First-principles data

[r²SCAN] V₂WCr (space group F4̄3m, cubic): atomic volume = 13 Å3/atom